First-principles data

Calculations on Ti2NbO2N3 (space group Cmcm, no. 63) with GGA-PBEsol yield a total magnetic moment per atom of 0.0 Bohr magnetons per atom.
With r2SCAN, of the electrons alone, at long wavelengths, we obtain for KBi2InO6 (space group R3, no. 146) a refr. index of 2.375 and a birefringence of 0.299.